First-principles data

Mn2Fe3Pt4Ni3 [Amm2]; rSCAN; density of states within about 0.4 eV of the Fermi level: 0.672 states/eV per atom; spin polarisation near the Fermi level: -53.17 %; largest spin moment on one atom: 3.765 μB
orthorhombic AgAlCuPt [Pmmm, No. 47]; r2SCAN (remark: doubtful); lattice constant a: 3.553 Å
monoclinic BaHfO6SrTi [Cm, No. 8], -2% uniaxial deformation along [001]; PBE (remark: doubtful); hole mass (harmonic mean over directions): 1.266 m_e
BaPbFeBiO6 [F-43m], no spin; PBEsol; volume: 13.6 Å³/atom
Y3Si6N11 [P4bm], at 6 GPa; HSE06@PBE; calculated smallest direct gap: 4.564 eV
orthorhombic AgCuGeO3 [Pmm2, No. 25]; MACE-MPA-0 (machine-learned potential) (remark: without LO-TO splitting); top optical phonon: 703 cm-1
TaZr2C3 [I4/mmm], on the lattice of TaZr2N3; PBE; density of states within about 0.2 eV of the Fermi level: 0.228 states/eV per atom
trigonal C5Si3Ti2 [P3m1, No. 156]; r2SCAN; mean electron mass: 0.69 m_e